Task: estimate the r2SCAN meta-GGA result for fluorine trapped by the platinum vacancy in Al2Pt in Fm-3m, #225 (F next to 2 Al) (remark: not checked against measurements; a lower, broken-up form of the interstitial isn't counted).
Answer: Eb of interstitial F to the vacancy (no ZPE, Eb > 0 for attraction) 2.40 eV and interstitial F–vacancy binding energy including zero-point energy (positive = attractive) 2.41 eV

Q: What does r2SCAN meta-GGA give for an O atom (bonded to 1 Ga and 2 Zn; 3.49 Å from the defect) at interstitial H (charge +1; as a hydroxyl; nearest metals Zn at 2.3 Å, Zn at 2.4 Å, Zn at 2.5 Å, Zn at 2.8 Å and Zn at 3.2 Å) in amorphous Ga-Zn oxide (Ga:Zn = 1:1) (remark: not checked against measurements; a learned potential made the glass; without the cell's charged background, about 0.2 eV higher per unit of positive charge; with the core hole its sign may differ)?
A: The ΔEB(O 1s, initial state) with respect to the pristine-film O average is -0.24 eV and the change in the atom's initial-state O 1s binding energy on introducing the defect is 0.17 eV.

Q: What does r²SCAN+rVV10 with HSE06 band edges give for a substitutional Be impurity at the W site in 2H-WSe2 (remark: a lower state may be missing)?
A: The (0/−) charge transition level above the VBM is 0.51 eV, the (0/−) charge transition level below the CBM is 0.99 eV, the (−/2−) charge transition level above the VBM is 0.97 eV and the (−/2−) charge transition level below the CBM is 0.53 eV.

Q: What does ωB97M-V//ωB97X-D3(BJ) give for gaseous RuHCl2⁺ (triplet, cation of: dichlorohydridoruthenium)?
A: The electronic energy of the quintet relative to the triplet is 0.33 eV.

Task: estimate the PBE0-D3(BJ)//ωB97X-D3(BJ) result for the exchange reaction TiCl4(g) + SiH(CH3)3(g) → TiHCl3(g) + SiCl(CH3)3(g) (remark: not checked against measurements).
Answer: enthalpy of reaction at 298 K 59.7 kJ/mol

Q: What does DFT (PBEsol) give for a single Mo adatom on monolayer h-BN (remark: the same calculation in r2SCAN+rVV10 missed its lab check on metal adatoms)?
A: The adatom adsorption energy E_ads (gas-phase atom as zero, negative if bound) is -0.154 eV.

Task: estimate the r²SCAN+rVV10 result for tricarbonyl(trimethylenemethane)ruthenium adsorbed on a full inhibitor layer of acetic acid (bound by AcOH + OH* → C2H3O2* + H2O; 5.7 per nm²), less one molecule per cell, on OH-covered wurtzite CoO(0001) (5.7 bridging OH/nm²) as a model for the native oxide on Co (1.40 nm² cell).
Answer: minimum interatomic distance between H of the adsorbed molecule and O of the inhibitor layer 2.30 Å, Ru height of the precursor above the pristine layer's top heavy atom 1.7 Å and net QTAIM (Bader) charge of the adsorbed species -0.01 e

Q: What does r²SCAN+rVV10 give for the band of the rock of CH3 bonded to C (mixed with the C-C stretch of CH3 bonded to C; the 3rd highest in wavenumber of 3 such; 3 modes per cell) at the reacting site after the step AsH2C(CH3)3(g) → AsHC(CH3)3* + H* (at two bonded surface atoms (bare Al and bare As)) on clean AlAs(110) (1.4 nm² cell) (remark: the product may have lower forms)?
A: The relative contribution of the named vibration to the band is 74 %.

Q: What does ωB97M-V/SMD//B3LYP-D4 give for the aqueous cleavage of the Si-N bond of Si(OH)3-NHSi(OH)3 (a cluster model of silicon nitride) by acid hydrolysis with H3O⁺ (3 further explicit waters, etchant at 1 mol/L, associative path) (remark: this method missed its lab check)?
A: The reactant-complex free energy at 25 °C, referenced to the free reactants is 19.0 kJ/mol, the ΔG‡(TS1) vs. separated reactants (Si–O formation, 25 °C) is 38.4 kJ/mol, the Gibbs energy of the addition intermediate at 25 °C measured from the isolated reactants is 25.5 kJ/mol, the ΔG(separated reactants → TS2) for Si–N bond cleavage with transfer of hydrogen at 25 °C is 36.0 kJ/mol and the relative Gibbs energy of the post-reaction complex (25 °C, separated reactants as zero) is -35.4 kJ/mol.

Q: What does r²SCAN+rVV10 give for SiH3(NMe2) adsorbed on β-Si3N4(0001) with 6.0 F and 6.0 NH per nm² (coverage 0.67 per nm², intact)?
A: The closest-contact distance between adsorbate Si and surface H atoms not bonded to each other is 2.90 Å, the largest Δr(Si–H) upon adsorption is 0.017 Å and the largest Δr(Si–N) upon adsorption is -0.011 Å.

Task: estimate the r²SCAN-D4//ωB97X-D3(BJ) result for the CF3 + I channel of gas-phase CF3I dissociation (remark: not checked against measurements).
Answer: dissociation energy at 0 K 2.18 eV

Task: estimate the r²SCAN+rVV10 result for a surface Cu atom (bonded to 9 Cu, and to Cl and Si of the adsorbate; 0.1 Å above the adsorbate-free surface's top heavy atom) beside reacted SiMe2Cl2 (split into C2H6ClSi (on Cu) and Cl (on Cu)) on bare Cu(111) slab (coverage 1.14 per nm²) (remark: other products may be lower).
Answer: lower end of the Cu–Cu bond-length range 2.51 Å, longest Cu–Cu bond length 2.58 Å, Cu–Cl bond length to the adsorbate 2.54 Å and Cu–Si bond length to the adsorbate 2.71 Å